DFT results

formula	functional	longitudinal sound speed [km/s]	transverse sound velocity vt [km/s]	Debye temperature [K]	experiment
type-II clathrate Na3Si17	revTPSS	7.87	4.50	550	Debye temperature = 575 K (type-II clathrate, calorimetric, heat capacity)